amorphous SiO₂ surface with an OH density of 4.1 nm⁻², reaction O-H* + HfCp(NMe2)3 → O-Hf(C5H5)(NMe2)2* + HNMe2 (HfCp(NMe2)3 = (cyclopentadienyl)tris(dimethylamido)hafnium) at a full inhibitor layer of pivalic acid (bound by tBuCOOH + OH* → C5H9O2* + H2O; 2.8 per nm²), less one molecule per cell,, A = 1.45 nm², P = 10 Pa
functional: transition-state theory on ωB97M-V//r²SCAN+rVV10
remark: not checked against measurements; an unconfirmed saddle; one patch of a glass that a learned potential made; the separated products may be too high; the slab has a lower form; with estimated vibrations
log10 of the net turnover frequency in s⁻¹ at 150 °C, neglecting competing reactions: -0.8
log10 of the net turnover frequency in s⁻¹ at 250 °C, neglecting competing reactions: -1.6
log10 of the net turnover frequency in s⁻¹ at 350 °C, neglecting competing reactions: -2.1